Simulation summary

CsIrS2 [P6_3/mmc]; r2SCAN; mean atomic volume: 22 Å³/atom
MgPd3PbSe2 [R-3m]; r2SCAN; mean atomic volume: 20 Å³/atom
RbAuZn2 [R-3m]; LDA; mean atomic volume: 25 Å³/atom
Ba2SrBiP [P-6m2]; r2SCANh; mean atomic volume: 40 Å³/atom